Calculated properties

Ti_In with added H near the a-HfO<sub>2</sub>/a-In<sub>3</sub>GaZn<sub>2</sub>O<sub>8</sub> interface, 3.1 Å into the amorphous In3GaZn2O8 from interface 1
functional: r²SCAN
remark: one site in one model; not checked against measurements
H binding energy relative to interstitial H 6.3 Å into a-In<sub>3</sub>GaZn<sub>2</sub>O<sub>8</sub>, positive if bound, E<sub>F</sub> at the VBM of a-In<sub>3</sub>GaZn<sub>2</sub>O<sub>8</sub>: -0.14 eV
binding energy versus interstitial H 6.3 Å into amorphous In<sub>3</sub>GaZn<sub>2</sub>O<sub>8</sub>, positive if bound, E<sub>F</sub> at the center of the a-In<sub>3</sub>GaZn<sub>2</sub>O<sub>8</sub> band gap: -0.14 eV
binding energy versus interstitial H 6.3 Å into amorphous In<sub>3</sub>GaZn<sub>2</sub>O<sub>8</sub>, positive if bound, n-type limit with E<sub>F</sub> at the a-In<sub>3</sub>GaZn<sub>2</sub>O<sub>8</sub> CBM: -0.14 eV